Computed values

r²SCAN+rVV10 predicts that Y8Ge3BiTe4 [R-3m] has a magnitude of the Bi quadrupole coupling constant of 36.7 MHz and a highest ν_NQR(Bi) of 6.12 MHz.

r²SCAN predicts that Zr6C3ON2 [C2/m] has a magnitude of the N quadrupole coupling constant of 0.270 MHz and a highest ν_NQR(N) of 0.238 MHz.

r²SCAN predicts that Hf3Ti2Al [Cmmm] has a magnitude of the Al quadrupole coupling constant of 1.79 MHz and a highest ν_NQR(Al) of 0.496 MHz.

r²SCAN gives TiZn2In [P4/mmm] a magnitude of the Zn quadrupole coupling constant of 13.4 MHz, a highest ν_NQR(Zn) of 4.01 MHz, a principal component of the electric field gradient at the indium site of 13.0 ×10²¹ V/m², an In quadrupolar asymmetry parameter ηQ of 0.00, a magnitude of the In quadrupole coupling constant of 243 MHz and a highest ν_NQR(In) of 40.5 MHz.

r²SCAN+rVV10 predicts that LuSBr [Pmmn] has a magnitude of the S quadrupole coupling constant of 1.67 MHz, a highest ν_NQR(S) of 0.886 MHz, a principal component of the electric field gradient at the bromine site of -9.88 ×10²¹ V/m², a Br quadrupolar asymmetry parameter ηQ of 0.30, a magnitude of the Br quadrupole coupling constant of 73.7 MHz and a highest ν_NQR(Br) of 37.4 MHz.

r²SCAN predicts that BaAuScSe2S [Cmcm] has a magnitude of the Sc quadrupole coupling constant of 8.83 MHz, a highest ν_NQR(Sc) of 1.89 MHz, a principal component of the electric field gradient at the selenium site of 15.2 ×10²¹ V/m², a Se quadrupolar asymmetry parameter ηQ of 0.26, a principal component of the electric field gradient at the sulfur site of -3.82 ×10²¹ V/m² and a S quadrupolar asymmetry parameter ηQ of 0.74.

r²SCAN predicts that ordered Ba0.5Sr0.5SO3 [C2/c] has a magnitude of the Sr quadrupole coupling constant of 24.4 MHz, a highest ν_NQR(Sr) of 4.06 MHz, a principal component of the electric field gradient at the sulfur site of -20.7 ×10²¹ V/m², a S quadrupolar asymmetry parameter ηQ of 0.08, a magnitude of the S quadrupole coupling constant of 34.7 MHz and a highest ν_NQR(S) of 17.4 MHz.

r²SCAN predicts that ordered Ga0.5Al0.5P [I-42d] has a magnitude of the Al quadrupole coupling constant of 0.029 MHz, a highest ν_NQR(Al) of 0.009 MHz, a principal component of the electric field gradient at the phosphorus site of -2.15 ×10²¹ V/m² and a P quadrupolar asymmetry parameter ηQ of 0.94.

r²SCAN predicts that Cu2Au6Al [Fmmm] has a magnitude of the Al quadrupole coupling constant of 1.84 MHz and a highest ν_NQR(Al) of 0.550 MHz.

r²SCAN predicts that NaCoZrSe3 [P2_1/m] has a magnitude of the Co quadrupole coupling constant of 24.6 MHz, a highest ν_NQR(Co) of 5.26 MHz, a principal component of the electric field gradient at the zirconium site of -1.44 ×10²¹ V/m², a Zr quadrupolar asymmetry parameter ηQ of 0.92, a magnitude of the Zr quadrupole coupling constant of 6.11 MHz and a highest ν_NQR(Zr) of 1.64 MHz.

r²SCAN predicts that Sr2Ir4Ga3Ge [P-4m2] has a magnitude of the Ge quadrupole coupling constant of 14.6 MHz and a highest ν_NQR(Ge) of 2.43 MHz.

r²SCAN+rVV10 predicts that LiSrBiCl6 [P-31c] has a magnitude of the Sr quadrupole coupling constant of 17.3 MHz, a highest ν_NQR(Sr) of 2.89 MHz, a principal component of the electric field gradient at the bismuth site of 3.69 ×10²¹ V/m², a Bi quadrupolar asymmetry parameter ηQ of 0.00, a magnitude of the Bi quadrupole coupling constant of 37.6 MHz and a highest ν_NQR(Bi) of 6.27 MHz.

r²SCAN predicts that Cs2BaP4O12 [I-4] has a magnitude of the Ba quadrupole coupling constant of 33.1 MHz, a highest ν_NQR(Ba) of 16.5 MHz, a principal component of the electric field gradient at the phosphorus site of -8.26 ×10²¹ V/m² and a P quadrupolar asymmetry parameter ηQ of 0.60.

r²SCAN gives NbAuZnAl [Pmmm] a magnitude of the Zn quadrupole coupling constant of 14.0 MHz, a highest ν_NQR(Zn) of 4.17 MHz, a principal component of the electric field gradient at the aluminum site of 3.36 ×10²¹ V/m², an Al quadrupolar asymmetry parameter ηQ of 0.14, a magnitude of the Al quadrupole coupling constant of 11.9 MHz and a highest ν_NQR(Al) of 3.56 MHz.

r²SCAN gives ordered TiFeRhIn0.5Al0.5 [P-4m2] a magnitude of the In quadrupole coupling constant of 28.1 MHz, a highest ν_NQR(In) of 4.68 MHz, a principal component of the electric field gradient at the aluminum site of 0.11 ×10²¹ V/m², an Al quadrupolar asymmetry parameter ηQ of 0.00, a magnitude of the Al quadrupole coupling constant of 0.403 MHz and a highest ν_NQR(Al) of 0.121 MHz.

r²SCAN gives Cu6ZnO8 [Fm-3m] a magnitude of the Zn quadrupole coupling constant of 3.28 MHz, a highest ν_NQR(Zn) of 0.968 MHz, a principal component of the electric field gradient at the oxygen site of -10.5 ×10²¹ V/m², an O quadrupolar asymmetry parameter ηQ of 0.25, a magnitude of the O quadrupole coupling constant of 6.51 MHz and a highest ν_NQR(O) of 1.93 MHz.